Calculated properties

Calculations on Nb4MgLi2O8 [P2/m] with r2SCAN yield an electronic permittivity by r2SCAN of 8.18. Calculations on BaCN2 [Pnma] with r2SCAN yield an electronic permittivity by r2SCAN of 3.23.